Simulation summary

## zinc-blende GaAs (F-43m), Te<sub>As</sub>-C<sub>As</sub> complex, charge 0, atom: C with 4 Ga at 2.02 to 2.05 Å, part of the defect
r2SCAN ΔSCF results
remark: such values missed their lab check; one k-point can split like atoms by about 0.3 eV
core-level C 1s binding-energy shift (relative to C on As's site at charge -1): 0.28 eV
initial-state part of the C 1s shift (relative to C on As's site at charge -1): 0.28 eV
final-state (screening) part of the C 1s shift (relative to C on As's site at charge -1): 0.00 eV

## SiO<sub>2</sub>-covered 4H-SiC(11-20), C atom (bonded to 4 Si at 1.86 to 1.90 Å; 3.2 Å from the defect's centre; 6.8 Å into the 4H-SiC from the other interface) at Si on C's site (charge 0; 6.8 Å into the 4H-SiC from the interface) in a stack
r2SCAN ΔSCF on HSE06 geometries results
remark: atoms' shifts narrowly missed their lab check; one small model of the interface
core-level C 1s binding-energy shift (relative to the mean line inside the 4H-SiC without the defect): -0.01 eV

## Mo(110), with half a layer of O in threefold hollows (2×1), C atom (in C2H6N; bonded to 3 H and N; one of 2 alike) of reacted HfCp(NMe2)3 (split into C9H17HfN2 (on Mo and O) and C2H6N (on Mo)), coverage 0.89 per nm²
PBEsol ΔSCF on r2SCAN+rVV10 geometries results
remark: not checked against measurements; other products may be lower
core-level C 1s binding-energy shift (relative to C bonded to 3 H and N in gaseous HfCp(NMe2)3, after adding the adsorbate-free surface's work function): -0.40 eV

## β-Si<sub>3</sub>N<sub>4</sub> (0001) with surface densities of 6.0 nm⁻² for OH and 6.0 nm⁻² for NH, C atom (in C12H33HfN4; bonded to 2 H, N and C; one of 4 alike) of reacted Hf(NEtMe)4 (turned into C12H33HfN4 (with H from the slab, on O)), surface coverage 0.67 nm⁻²
HSE06 ΔSCF on r2SCAN+rVV10 geometries results
remark: not checked against measurements; the surface is metastable, as it has a lower form; other products may be lower
core-level C 1s binding-energy shift (relative to C bonded to 2 H, N and C in gaseous Hf(NEtMe)4): 0.17 eV

## HfO<sub>2</sub>(001) (monoclinic, hydroxylated, bridging OH at 7.6 nm⁻²), C atom (in C4HF6; bonded to H, F and 2 C) of reacted hexafluorobutadiene (turned into C4HF6 (with H from the slab, on Hf and O)), surface coverage 0.95 nm⁻²
HSE06 ΔSCF on r2SCAN+rVV10 geometries results
remark: not checked against measurements; other products may be lower
core-level C 1s binding-energy shift (relative to C bonded to 2 C and F in gaseous C4F6): -1.13 eV

## pristine Cu<sub>2</sub>O (111) facet, C atom (bonded to 3 H and Si; one of 3 alike) of intact adsorbed SiMe3Cl, surface coverage 0.81 nm⁻²
r2SCAN ΔSCF on r2SCAN+rVV10 geometries results
remark: not checked against measurements; another termination may be more stable; the surface is metastable, as it has a lower form; includes a rearrangement of the slab; at best metastable, as a reacted form is lower
core-level C 1s binding-energy shift (relative to C bonded to 3 H and Si in gaseous SiMe3Cl): -0.36 eV
initial-state part of the C 1s shift (relative to C bonded to 3 H and Si in gaseous SiMe3Cl): 1.12 eV
final-state (screening) part of the C 1s shift (relative to C bonded to 3 H and Si in gaseous SiMe3Cl): -1.48 eV

## amorphous Ta2O5 with 4.7 OH per nm², C atom (in C8H19N2Ta; bonded to 2 H, N and C; C-N 1.47 Å, C-C 1.52 Å) of the adsorbed product of the step O-H* + O-Ta(NtBu)(NEt2)2* → (O)2Ta(NtBu)(NEt2)* + HNEt2 (earlier: Ta(NtBu)(NEt2)3 binds at O-H and loses NEt2 as HNEt2), coverage 0.79 per nm²
HSE06 ΔSCF on r2SCAN+rVV10 geometries results
remark: not checked against measurements; one small patch, and a learned potential made the glass; the surface is metastable, as it has a lower form; the product may have lower forms
core-level C 1s binding-energy shift (relative to C bonded to 2 H, N and C in gaseous Ta(NtBu)(NEt2)3, a mean over 6 such atoms): -0.77 eV

## O-terminated TiN(111) (1 ML of O on the sites of the next N layer, with H on one third of the O atoms), C atom (in C6H19N2Si, which has no bond to the surface; bonded to 3 H and N; C-N 1.49 Å; one of 3 alike) of reacted SiMe2(NMe2)2 (turned into C6H19N2Si (with H from the slab, with no bond to the surface)), surface coverage 1.08 nm⁻²
PBEsol ΔSCF on r2SCAN+rVV10 geometries results
remark: not checked against measurements; an idealized termination; other products may be lower; the hole is probably overscreened in this small cell; a charge-transfer final state, so the main line may lie higher
core-level C 1s binding-energy shift (relative to C bonded to 3 H and N in gaseous SiMe2(NMe2)2, after adding the adsorbate-free surface's work function): -0.08 eV

## W(110), with half a layer of O in threefold hollows (2×1), C atom (in C2H6In; bonded to 3 H and In; one of 2 alike) of the adsorbed product of the step InMe3 → InMe2* + Me*, coverage 0.88 per nm²
r2SCAN ΔSCF on r2SCAN+rVV10 geometries results
remark: not checked against measurements; the product may have lower forms
core-level C 1s binding-energy shift (relative to C bonded to 3 H and In in gaseous InMe3, after adding the adsorbate-free surface's work function): -1.11 eV
initial-state part of the C 1s shift (relative to C bonded to 3 H and In in gaseous InMe3, after adding the adsorbate-free surface's work function): 1.01 eV
final-state (screening) part of the C 1s shift (relative to C bonded to 3 H and In in gaseous InMe3, after adding the adsorbate-free surface's work function): -2.12 eV

## p(2×2) asymmetric-dimer reconstruction of clean Ge(100), C atom (in C6H18N3Sn; bonded to 3 H and N; one of 6 alike) of the adsorbed product of the step Sn(NMe2)4 → Sn(NMe2)3* + NMe2*, surface coverage 0.78 nm⁻²
r2SCAN ΔSCF on r2SCAN+rVV10 geometries results
remark: not checked against measurements; the product may have lower forms
core-level C 1s binding-energy shift (relative to C bonded to 3 H and N in gaseous Sn(NMe2)4): -0.14 eV
initial-state part of the C 1s shift (relative to C bonded to 3 H and N in gaseous Sn(NMe2)4): 1.63 eV
final-state (screening) part of the C 1s shift (relative to C bonded to 3 H and N in gaseous Sn(NMe2)4): -1.77 eV

## bare r-SnO<sub>2</sub>(110) (rutile phase), C atom (in C5HF6O2; bonded to 3 F and C; one of 2 alike) of reacted hexafluoroacetylacetone (enol) (split into C5HF6O2 (on Sn) and H (on O)), surface coverage 0.78 nm⁻²
PBEsol ΔSCF on r2SCAN+rVV10 geometries results
remark: not checked against measurements; other products may be lower
core-level C 1s binding-energy shift (relative to C bonded to 3 F and C in gaseous Hhfac, a mean over 2 such atoms): -1.08 eV

## hydroxylated α-Al<sub>2</sub>O<sub>3</sub>(0001) slab carrying 15.3 bridging OH groups per square nanometer of surface, C atom (in a molecule with no bond to the surface; bonded to 3 H and O; one of 3 alike) of intact adsorbed SiPh(OMe)3, surface coverage 0.73 nm⁻²
r2SCAN ΔSCF on r2SCAN+rVV10 geometries results
remark: not checked against measurements
core-level C 1s binding-energy shift (relative to C bonded to 3 H and O in gaseous SiPh(OMe)3): -0.61 eV
initial-state part of the C 1s shift (relative to C bonded to 3 H and O in gaseous SiPh(OMe)3): 0.27 eV
final-state (screening) part of the C 1s shift (relative to C bonded to 3 H and O in gaseous SiPh(OMe)3): -0.88 eV